Compound; Space group; Functional; Enthalpy of mixing ΔH_mix from the Cm end members In4SSeTe4 and Bi4SSeTe4 [meV atom⁻¹]
InBi3SSeTe4; Cm, no. 8; LDA; 18.24